Calculated properties

Crystal  Space group  Case  Functional  Remark  Result
C solute at the Σ5 (310)[001] STGB in bcc Mo  -  at interstitial sites, 1.27 atoms nm⁻² of solute  LAK + Landauer transport  the same calculation in r2SCAN missed its lab check on pure metals' clean boundaries; may not be converged  additional specific resistance due to the solute 0.095 fΩ m²; RA 0.798 fΩ m²; average electron reflection coefficient 48.5 %; Landauer conductance per unit area 0.6084 ×10¹⁵ S/m²
surface reaction Al(N(CH<sub>3</sub>)<sub>3</sub>)_ads → Al_ads + N(CH<sub>3</sub>)<sub>3</sub>_ads on Al/Ir-terminated IrAl(110)  -  -  harmonic transition-state theory on r2SCAN+rVV10//rev-vdW-DF2  the same calculation in rev-vdW-DF2 missed its lab check on barriers  log10 of the forward rate coefficient in s⁻¹ at 200 °C -1.2; log10 of the forward rate coefficient in s⁻¹ at 300 °C 1.4; log10 of the forward rate coefficient in s⁻¹ at 400 °C 3.1; log10 of the backward rate constant in site⁻¹ s⁻¹ at 300 °C and unit coverages 7.5
TiSi<sub>2</sub> (titanium disilicide)  Fddd, orthorhombic  Ga diffusion via vacancies, at a Si lattice site with a paired Si vacancy, cell axes ordered a < b < c, rich limits bounded by the pure elements or by spontaneously forming vacancies, no competing compounds included  RPBE on r2SCAN geometries  the same calculation in r2SCAN missed its lab check; diffusion in real samples may be far faster  activation energy of diffusion with equilibrium vacancies, Ti-rich 2.09 eV; activation energy of diffusion with equilibrium vacancies, Si-rich 2.87 eV
gas-phase dissociative ionization e⁻ + SiMe3(OMe) → SiMe3 + OCH3⁺ (rearranged) + 2 e⁻  -  -  PBE0-D3(BJ)//ωB97X-D3(BJ)  not checked against measurements  thermochemical reaction threshold ΔE(0 K) 12.10 eV